compound, case, theory, remark, O K-edge absorption cross section at the 1st of 5 peaks [Mb], cross section at the 2nd of 5 maxima in the O K-edge NEXAFS [Mb], O K-edge NEXAFS cross section at the 3rd of 5 maxima [Mb], absolute height of the 4th of 5 oxygen K-edge XAS peaks [Mb], absolute height of the 5th of 5 oxygen K-edge XAS peaks [Mb]
amorphous InGaZnO4 (a-InGaZnO4), "O atom (neighbours Zn at 1.92 Å (which has 4 O), In at 2.08 Å (5 O), In at 2.08 Å (5 O); 3.91 Å from the defect) at an O vacancy (charge 0; the missing O was bonded to 2 In and 2 Zn; nearest metals In at 1.4 Å, Zn at 1.8 Å, In at 2.4 Å, Zn at 2.8 Å and In at 3.8 Å), 1 eV broadening, energy scale calibrated to ZnO's measured peak", r2SCAN with half a core hole, not checked against measurements; a learned potential made the glass, 1.00, 0.84, 0.84, 0.84, 0.44